DFT results

SiH2 [Pnma], start: r²SCAN / G0W0@r²SCAN / least direct gap by G0W0 from r2SCAN: 4.81 eV / excess of the least direct gap over the band gap by G0W0 from r2SCAN: 0.05 eV